Computed values

DFT-r2SCAN run on tetragonal ZnSiN2(100) surface (P4_12_12) finished: ionization energy = 5.54 eV
DFT-r2SCAN run on orthorhombic CsTaSe3 (Cmc2_1) finished: magnetic moment = 0.00 μB per atom
DFT-HSE06 run on rhombohedral Cu3AuS2 (R-3m) finished: volume = 21.6 Å³ per atom
DFT-r2SCAN run on tetragonal LaHf2Ir2(103) surface (I4/mmm) finished: work function = 3.31 eV
r²SCANh run on marcasite LiO2 (Pnnm) finished: formation energy = -0.97 eV per atom
DFT-r2SCAN run on hexagonal Hf7Ta2C6Te3 (P6_3/mcm) finished: magnetic moment = 0.00 μB per atom
r²SCAN+rVV10 run on orthorhombic Zr2Ge2SiTe (Cmcm) finished: volume = 20.1 Å³ per atom
r²SCAN+rVV10 run on orthorhombic Ca2SnS4(010) surface (Cmmm) finished: surface energy = 0.53 J/m²
r²SCAN+rVV10 run on tetragonal Ca4PbS5 (I4/m) finished: magnetic moment = 0.00 μB per atom
DFT-r2SCAN run on Ca4Pt3TiO12 (R-3) finished: volume = 12.6 Å³ per atom
DFT-r2SCAN run on monoclinic Cs2Ir5O10 (P2_1/m) finished: volume = 17.2 Å³ per atom
DFT-r2SCAN run on rhombohedral NpMo6S8 (R-3) (remark: the magnetic order is undecided) finished: magnetic moment = 0.00 μB per atom
DFT-r2SCAN run on monoclinic Rb3GdSc2O6(130) surface (C2/m) finished: surface energy = 0.64 J/m²
DFT-r2SCAN run on La2Al9 (Cmcm) finished: root-mean-square Fermi velocity = 4.41 10⁵ m/s, plasma frequency along a = 3.84 eV, plasma frequency along b = 3.03 eV, plasma frequency along c = 4.10 eV
r²SCAN+rVV10 run on orthorhombic K2AgVSe4 (Fddd) finished: calculated band gap = 1.22 eV
DFT-r2SCAN run on monoclinic Ta2Mn2Co3NiSb4 (C2) finished: density = 9.59 g/cm³, energy above competing phases = 17 meV/atom, cohesive energy = 4.58 eV/atom, states at Fermi level = 0.27 per eV per atom